C (Fd-3m): calculated and measured properties

### Electronic dielectric constant
| source | value | notes |
|---|---|---|
| r2SCAN0 | 5.53 | calculated |
| r2SCAN with independent particles and HSE06's gap, on the r2SCAN structure | 5.3 | calculated |
| PBE0 | 5.54 | calculated |
| r2SCAN, on the r2SCAN+rVV10 structure | 5.78 | calculated |
| r2SCAN with independent particles and r2SCAN's gap, on the r2SCAN structure | 5.7 | calculated |
| N12 | 6.494 | calculated |
| PBE | 5.822 | calculated |
| HSE06 | 5.58 | calculated |
| r2SCAN | 5.779 | calculated |
| LDA | 5.765 | calculated |
| PBEsol | 5.868 | calculated |
| r2SCAN shifted to the HSE06 gap | 5.3 | calculated |
| r2SCANh | 5.66 | calculated |
| r2SCAN+D4 | 5.771 | calculated |
| lab | 5.76 | diamond |
| lab | 5.5 | diamond |

### Bulk modulus
| source | value | notes |
|---|---|---|
| AFQMC | 453.3 GPa | calculated |
| RPBE | 419 GPa | calculated |
| rev-vdW-DF2 | 434.3 GPa | calculated |
| PBE | 434.2 GPa | calculated |
| PBE+D3 | 442 GPa | calculated |
| r2SCAN, Reuss's bound at 300 K | 436 GPa | calculated |
| LDA | 465.7 GPa | calculated |
| PET-OMat-S (machine-learned potential) | 424.3 GPa | calculated |
| r2SCAN | 451 GPa | calculated |
| HSE06 | 470 GPa | calculated |
| SevenNet-0 (machine-learned potential) | 391.8 GPa | calculated |
| PBE0 | 471 GPa | calculated |
| PBEsol | 450.7 GPa | calculated |
| GFN1-xTB (tight binding) | 530.1 GPa | calculated |
| lab | 433 GPa | diamond |

### Thermal expansion at 300 K
| source | value | notes |
|---|---|---|
| PET-OMAD-S (machine-learned potential) | 1.263 10⁻⁶/K | calculated |
| LDA | 0.991 10⁻⁶/K | calculated |
| PBEsol | 1.033 10⁻⁶/K | calculated |
| r2SCAN | 1.1 10⁻⁶/K | calculated |
| PBE | 1.099 10⁻⁶/K | calculated |
| lab | 1 10⁻⁶/K | diamond, 300 K, type IIa |
| lab | 1.05 10⁻⁶/K | diamond, 300 K |